DFT results

r²SCAN run on W6NbTa [Cmmm] finished: elastic constant (C44) = 152 GPa, elastic constant (C55) = 115 GPa, elastic constant (C66) = 115 GPa
r²SCAN run on AgPt9Fe2 [P4/mmm] finished: volume = 15.0 Å³ per atom
r2SCAN+U run on Pu6PaO12 [R-3] finished: plasma frequency = 0.26 eV, rms Fermi velocity = 0.24 ×10⁵ m/s, resistivity times mean free path = 197 ×10⁻¹⁶ Ω m², lowest plasma frequency = 0.17 eV, highest plasma frequency = 0.37 eV, resistivity times mean free path along best axis = 103 ×10⁻¹⁶ Ω m²
r2SCAN+rVV10 run on PtI2Cl2 [Cmmm] finished: shear modulus = 14.6 GPa, Young's modulus = 37.1 GPa, Poisson ratio = 0.27, density = 6.21 g/cm³, hydrostatic bulk modulus = 25.1 GPa, universal anisotropy index = 1.3
r²SCAN run on GaCo4Y4 [C2/m] finished: log moment slope with log volume = 1.61, hydrostatic bulk modulus = 78.1 GPa
r²SCAN run on Hf5Al11 [P4mm] finished: nearest neighbours (Hf–Al) = 2.84 Å, nearest neighbours (Al–Al) = 2.86 Å
r2SCAN+rVV10 run on BiLa4SbN [Cmcm] finished: mean Bader charge (La) = 1.35 e, mean Bader charge (Bi) = -1.77 e, mean Bader charge (Sb) = -1.88 e, mean Bader charge (N) = -1.76 e
r²SCAN run on Rh4La2Ge3P [P-4m2] finished: absorption of a small sphere in water (400 to 700 nm) = 19 μm²/μm³, absorption of a small sphere in water (700 to 1350 nm) = 6.3 μm²/μm³
r2SCAN+rVV10 run on VSe2 [R3m] finished: mean Bader basin volume (V) = 9.9 Å³, mean Bader basin volume (Se) = 25.8 Å³
r²SCAN run on Sn2Rh2Mg7 [Immm] finished: formation energy = -0.30 eV per atom
r²SCAN run on Sc8PTe3S3 [R-3m] finished: volume = 22.1 Å³ per atom
r²SCAN run on Zn3AgRh2 [P4/mmm] finished: resistivity times mean free path along worst axis = 21.8 ×10⁻¹⁶ Ω m²
r²SCAN run on SnGaNi4 [Pmc21] finished: resistivity times mean free path along worst axis = 34.4 ×10⁻¹⁶ Ω m²
r²SCAN run on Ga2Pd2MgY [P-3m1] finished: mean Bader basin volume (Y) = 16.2 Å³, mean Bader basin volume (Mg) = 5.7 Å³, mean Bader basin volume (Pd) = 24.9 Å³, mean Bader basin volume (Ga) = 19.1 Å³
r2SCAN+U run on NaLi2CeBr6 [R3] finished: nearest neighbours (Li–Br) = 2.68 Å, nearest neighbours (Ce–Br) = 2.92 Å, nearest neighbours (Na–Br) = 2.92 Å
r2SCAN+rVV10 shifted to the HSE06 gap run on Re2NS2Cl11 [C2/c] finished: calculated onset above band gap = 0.02 eV, onset of direct absorption at 10 per μm = 2.75 eV, direct absorption at 589 nm = 0.00 per μm, efficiency of an ideal solar cell 0.5 μm thick by direct absorption = 12.3 %